Simulation summary

[GGA-PBEsol] NbMoS4 [Cm], nanosheet, 3-layer stack: density of states within about 0.2 eV of the Fermi energy = 0.498 states/eV per atom
[GGA-PBEsol] InGa2As3 [Imm2], (010) surface, 18.7 Å film: conduction band minimum below the vacuum level = 4.34 eV